Simulation summary

Task: estimate the PBEsol ΔSCF on r²SCAN+rVV10 geometries result for a surface Ir atom (bonded to 9 Ir, and to C and Co of the adsorbate; 0.1 Å above the adsorbate-free surface's top heavy atom; one of 3 alike) beside intact adsorbed dicobalt hexacarbonyl tert-butylacetylene on pristine Ir(111) (areal coverage of 0.63 per square nanometer) (remark: its lab check passed, but had no case like this; partly dissociated, with a bond stretched by over 18%; at best metastable, as a reacted form is lower).
Answer: core-level Ir 4f7/2 binding energy (from the Fermi level, calibrated to one measured line) 60.69 eV and core-level Ir 4f7/2 binding-energy shift (relative to the substrate's own line) -0.12 eV